Computed values

Q: What does MACE-MPA-0 (machine-learned potential) give for Pd2RuNiGe2 (P-6m2)?
A: The formation energy per atom is -0.24 eV/atom.

Q: What does GGA-PBEsol give for AlB5N3As3 (Cm, No. 8)?
A: The formation energy per atom is -0.18 eV/atom.

Q: What does r²SCAN give for Mg3ZnO4 (Cmmm, No. 65) (remark: doubtful: it includes the strain energy of another functional's geometry)?
A: The formation energy per atom is -2.67 eV/atom.

Q: What does WC give for HfMo2N3 (C2/m) (C2/m order with 33% unlike pairs) (remark: doubtful: it includes the strain energy of another functional's geometry)?
A: The formation energy per atom is -0.88 eV/atom.